First-principles data

* SiO2 (P41212), at 5 GPa: rev-vdW-DF2 (remark: doubtful: it includes the strain energy of another functional's geometry) enthalpy difference with respect to the P6222 structure -38.36 meV atom⁻¹